{"formula": "LiYCdAs2", "sg": "P3m1, no. 156", "xc": "DFT (r2SCAN)", "crystallographic density Dx [g/cm³]": 5.39, "signed distance to the hull of all other phases (positive above) [meV/atom]": 41, "atomisation energy per atom [eV/atom]": 3.54}
{"formula": "Y4Zn2Bi3", "sg": "P6_3/mmc, no. 194", "xc": "DFT (r2SCAN)", "crystallographic density Dx [g/cm³]": 7.42, "signed distance to the hull of all other phases (positive above) [meV/atom]": 41, "atomisation energy per atom [eV/atom]": 3.78, "DOS at the Fermi level [per eV per atom]": 0.26}
{"formula": "Rb2CrF4", "sg": "I4/mmm, no. 139", "xc": "r2SCAN+U", "crystallographic density Dx [g/cm³]": 4.13, "signed distance to the hull of all other phases (positive above) [meV/atom]": 95}
{"formula": "KAgF3", "sg": "Pnma, no. 62", "xc": "DFT (r2SCAN)", "crystallographic density Dx [g/cm³]": 4.28, "signed distance to the hull of all other phases (positive above) [meV/atom]": -26, "DOS at the Fermi level [per eV per atom]": 0.29}
{"formula": "MgZn2P2", "sg": "Ibca, no. 73", "xc": "DFT (r2SCAN)", "crystallographic density Dx [g/cm³]": 3.75, "signed distance to the hull of all other phases (positive above) [meV/atom]": 57, "atomisation energy per atom [eV/atom]": 2.71}
{"formula": "LaPt2As2", "sg": "P4/nmm, no. 129", "xc": "DFT (r2SCAN)", "crystallographic density Dx [g/cm³]": 11.38, "signed distance to the hull of all other phases (positive above) [meV/atom]": 64, "atomisation energy per atom [eV/atom]": 5.23, "DOS at the Fermi level [per eV per atom]": 0.26}
{"formula": "I2O5", "sg": "Fdd2, no. 43", "xc": "r2SCAN+D4", "crystallographic density Dx [g/cm³]": 4.90, "signed distance to the hull of all other phases (positive above) [meV/atom]": 19, "measured": "I2O5 (P21/c): density 5.08 g/cm³"}
{"formula": "delafossite CuScO2", "sg": "R-3m, no. 166", "xc": "DFT (r2SCAN)", "crystallographic density Dx [g/cm³]": 4.59, "signed distance to the hull of all other phases (positive above) [meV/atom]": 9, "atomisation energy per atom [eV/atom]": 5.99}
{"formula": "BaYCuTe3", "sg": "Cmcm", "xc": "DFT-PBE", "crystallographic density Dx [g/cm³]": 5.88, "signed distance to the hull of all other phases (positive above) [meV/atom]": -32, "atomisation energy per atom [eV/atom]": 4.07}
{"formula": "Sr2MnO3F", "sg": "P4/nmm, no. 129", "xc": "r2SCAN+rVV10", "crystallographic density Dx [g/cm³]": 5.20, "atomisation energy per atom [eV/atom]": 5.47}
{"formula": "LaBe2H7", "sg": "Cm, no. 8", "xc": "DFT (r2SCAN)", "crystallographic density Dx [g/cm³]": 3.14, "atomisation energy per atom [eV/atom]": 3.13}
{"formula": "Li4Mn2AgAs3", "sg": "Pmm2, no. 25", "xc": "DFT (r2SCAN)", "crystallographic density Dx [g/cm³]": 4.57, "signed distance to the hull of all other phases (positive above) [meV/atom]": 29, "atomisation energy per atom [eV/atom]": 3.05}
{"formula": "Pb2SiO4", "sg": "P-42_1m, no. 113", "xc": "DFT-PBE", "crystallographic density Dx [g/cm³]": 6.99, "signed distance to the hull of all other phases (positive above) [meV/atom]": 85, "atomisation energy per atom [eV/atom]": 5.06, "measured": "Pb2SiO4 (P2/m): density 7600 kg/m³"}
{"formula": "Ta3Se2", "sg": "P-3m1, no. 164", "xc": "r2SCAN+rVV10", "crystallographic density Dx [g/cm³]": 11.48, "signed distance to the hull of all other phases (positive above) [meV/atom]": 171, "atomisation energy per atom [eV/atom]": 6.54, "DOS at the Fermi level [per eV per atom]": 0.52}
{"formula": "Ca2LaO2(AsO4)", "sg": "Cmc2_1, no. 36", "xc": "DFT (r2SCAN)", "crystallographic density Dx [g/cm³]": 4.40, "atomisation energy per atom [eV/atom]": 5.68}
{"formula": "HfFe2Ge2", "sg": "Pbcm", "xc": "DFT (r2SCAN)", "crystallographic density Dx [g/cm³]": 10.00, "atomisation energy per atom [eV/atom]": 4.97, "DOS at the Fermi level [per eV per atom]": 0.43}
{"formula": "NaVH4", "sg": "P4/mmm, no. 123", "case": "spin-restricted", "xc": "DFT (r2SCAN)", "crystallographic density Dx [g/cm³]": 2.77, "atomisation energy per atom [eV/atom]": 2.62, "DOS at the Fermi level [per eV per atom]": 0.134}
{"formula": "Ti2HO", "sg": "P-3m1, no. 164", "xc": "DFT (r2SCAN)", "crystallographic density Dx [g/cm³]": 5.03, "signed distance to the hull of all other phases (positive above) [meV/atom]": 77, "atomisation energy per atom [eV/atom]": 5.21, "DOS at the Fermi level [per eV per atom]": 0.49}
{"formula": "SrAcCo2O6", "sg": "I-4m2, no. 119", "xc": "DFT (r2SCAN)", "crystallographic density Dx [g/cm³]": 7.65, "signed distance to the hull of all other phases (positive above) [meV/atom]": 12, "atomisation energy per atom [eV/atom]": 5.46}
{"formula": "LiLuTe2", "sg": "R-3m, no. 166", "xc": "r2SCAN+rVV10", "crystallographic density Dx [g/cm³]": 6.60, "signed distance to the hull of all other phases (positive above) [meV/atom]": 7}
{"formula": "BaCr2O4", "sg": "Fd-3m, no. 227", "xc": "r2SCAN+U", "crystallographic density Dx [g/cm³]": 5.44, "measured": "BaCr2O4 (orthorhombic): density 4.9 g/cm³"}
{"formula": "LaCuO2", "sg": "Pa-3, no. 205", "xc": "DFT-PBE", "crystallographic density Dx [g/cm³]": 6.42, "signed distance to the hull of all other phases (positive above) [meV/atom]": 167, "atomisation energy per atom [eV/atom]": 5.65}
{"formula": "TiNb2Sn", "sg": "P4_2/mmc, no. 131", "xc": "DFT (r2SCAN)", "crystallographic density Dx [g/cm³]": 7.92, "atomisation energy per atom [eV/atom]": 5.45, "DOS at the Fermi level [per eV per atom]": 1.15}
{"formula": "VWPt2", "sg": "Pmm2, no. 25", "xc": "DFT (r2SCAN)", "crystallographic density Dx [g/cm³]": 17.69, "atomisation energy per atom [eV/atom]": 6.43}